Calculated properties

| compound | space group | case | functional | remark | result |
|---|---|---|---|---|---|
| bare TiN(100) | - | reaction [C5H4N]* + Ru(dmbd)(CO)3 → [C5H4N]Ru(dmbd)(CO)2* + CO (Ru(dmbd)(CO)3 = tricarbonyl(2,3-dimethylbutadiene)ruthenium) at a full inhibitor layer of pyridine (bound by pyridine → C5H4N* + ½ H2; 4.5 per nm²), less one molecule per cell,, 1.78 nm² cell, gas at 10 Pa | transition-state theory on optB88-vdW//r2SCAN+rVV10 | not checked against measurements; from a constrained structure, not a true saddle; its electronic state is in doubt; the final products' energy is unknown; with estimated vibrations | log10 of the net rate per site in s⁻¹, ignoring competing reactions (150 °C) -44.4; log10 of the net rate per site in s⁻¹, ignoring competing reactions (250 °C) -36.5; log10 of the net rate per site in s⁻¹, ignoring competing reactions (350 °C) -31.0 |
| monolayer WS2 with an adsorbed Ru_5 cluster | - | adsorbed without reacting with the surface | PBEsol | the same calculation in r2SCAN+rVV10 missed its lab check; the flat form isn't level | energy of the heaped or upright form less the flat-lying form -1.61 eV |
| amorphous phase of In-Ga-Zn-O with 5:1:3 cation stoichiometry | - | O atom (bonded to 3 In; to 3 In and 1 Ga without the defect; 3.00 Å from the defect) at an O vacancy holding two H (charge 0; as two H on metals; the missing O was bonded to 3 In and 1 Zn; nearest metals In at 1.9 Å, In at 2.5 Å, In at 2.5 Å, Zn at 2.6 Å and In at 3.6 Å) | LAK on r2SCAN geometries | such values missed their lab check; a learned potential made the glass | quadrupole coupling C_Q of ¹⁷O 2.88 MHz |
| RhSi | Pnma | Rh-rich by 0.2 at.% | RPBE + dilute-defect thermodynamics | the same calculation in r2SCAN missed its lab check on diffusion in compounds; a lower path may exist | effective activation energy at 300 °C of diffusion by the Rh vacancy, formation plus migration (along c) 6.50 eV; effective activation energy at 300 °C of diffusion by the Rh antisite-vacancy pair, formation plus migration (along c) 1.40 eV; effective activation energy at 300 °C of diffusion by the Si antisite-vacancy pair, formation plus migration (along c) 11.24 eV; effective activation energy at 300 °C of diffusion by the divacancy, formation plus migration (along c) 5.03 eV; effective activation energy at 300 °C of diffusion by the Rh interstitial, formation plus migration (along c) 3.32 eV |
| cleavage of bromine from surface-bound SiBrCl, with SiCl and Br both staying adsorbed, on NbSi2(10-12) terminated by silicon | - | - | RPBE//rev-vdW-DF2 | not checked against measurements | reaction energy (each species adsorbed separately) -0.92 eV |
| Σ19 (532)[-111] symmetric tilt grain boundary in L12 Al3Sc | - | - | RPBE | not checked against measurements | work of separation 1.73 J/m² |
| rutile TiO2 supercell (16 formula units) containing 1 interstitial H plus 1 Al substituting for Ti | - | minimum-energy configuration among those examined, symmetry P1, at zero applied stress | HSE06 on r2SCAN+rVV10 geometries | not checked against measurements; the rutile cell can't hold a distortion that may lower it | calculated band gap 3.5 eV |
| amorphous phase of In-Ga-Zn-O with 4:2:3 cation stoichiometry | - | O atom (neighbours Zn at 2.02 Å (which has 5 O), In at 2.09 Å (4 O), In at 2.32 Å (5 O), In at 2.33 Å (5 O); 2.53 Å from the defect) at an O vacancy (charge +2; the missing O was bonded to 1 In, 1 Ga and 1 Zn; nearest metals Zn at 2.1 Å, Ga at 2.4 Å, In at 2.5 Å, In at 3.0 Å and Zn at 3.0 Å), spectrum broadened by 1 eV, photon energies calibrated using the experimental ZnO peak | r2SCAN with a full core hole | such values missed their lab check; a learned potential made the glass | onset of the O K-edge absorption (where the cross-section reaches 0.25 Mb) 530.77 eV; centroid of the O K-edge absorption (over 528 to 548 eV) 538.16 eV; peak energy of the O K-edge absorption (1st of 4 peaks) 533.4 eV; peak energy of the O K-edge absorption (2nd of 4 peaks) 537.4 eV; peak energy of the O K-edge absorption (3rd of 4 peaks) 542.4 eV; peak energy of the O K-edge absorption (4th of 4 peaks) 546.4 eV |